Ge4AsP3 in I4mm, at 6 GPa by HSEsol → DOS near E_F (about ±0.2 eV) 0.199 states/eV per atom
tetragonal Nb2Ru in P4/mmm by SevenNet-l3i5 (machine-learned potential) → E_form -0.2 eV atom⁻¹